First-principles data

Formula & Symmetry & Case & Method & Remark & Result \\
\hline
Al8As3PSb4 & C2, #5 & - & GGA-PBEsol & - & volume 25.5 Å³/atom \\
Ni2PdTiGe2 & P4mm, #99 & gallium incorporated on the germanium sublattice (GaGe) (next to 4 Ni, 4 Pd and 1 Ti), 1 out of 8 & optB88-vdW & doubtful: it includes the strain energy of another functional's geometry & substitution energy -0.05 eV \\